First-principles data

* trigonal potassium magnesium bismuth chloride (KMgBiCl6) (P312, #149), under an applied pressure of 3 GPa: r2SCAN meta-GGA atomic volume 26.4 Å³ per atom